First-principles data

Sr2NiWS6 (strontium nickel tungsten sulfide) in Fm-3m, #225 / DFT-PBE / formation energy per atom -0.84 eV per atom